cubic Y2O3 (Ia-3), Al on Y's site next to N on O's site, charge +2, spin 1/2, on the Y site with 6 O at a mean 2.28 Å, about C1 symmetry, nucleus: Y with 6 O at 2.19 to 2.44 Å, 3.35 Å from the atom with the most spin
functional: DD-PBE0 on HSE06 geometries
remark: the isotropic part lacks core polarization
isotropic ⁸⁹Y hyperfine coupling a: -5.80 MHz
axial ⁸⁹Y hyperfine coupling b (A∥ = a + 2b): -0.82 MHz